Computed values

| Formula | Symmetry | System | Theory | D(E) averaged from about 0.4 eV below to about 0.4 eV above EF [states/eV per atom] |
|---|---|---|---|---|
| Al8CoTi3 | P2/m | neutral V_Al defect (site 4 of 5), 24 atoms/cell | r2SCAN meta-GGA | 0.559 |